Computed values

HSE06 run on CdGa4As4Se (No. 160), +1% uniaxial strain along [11-20] finished: lattice parameter c = 50.37 Å, theoretical density = 5.327 g/cc, average nearest-neighbor distance = 2.472 Å, minimum first-shell distance around Ga = 2.430 Å, maximum first-shell bond length around gallium = 2.478 Å, average Poisson strain = -0.284 %
PBEsol run on LiCu7O4 (No. 12) finished: conduction-band effective mass = 4.83 mₑ
r²SCAN+rVV10 run on PdAlF6 (No. 12) (remark: doubtful: the average over energy may be far from the value at the Fermi level itself, and can even change the other way) finished: D(E) averaged from about 0.2 eV below to about 0.2 eV above E_F = 0.672 states/eV per atom
r2SCAN run on Rh3PtCu4 (P2/m) finished: average distance from the Rh site to its 12 nearest neighbors = 2.652 Å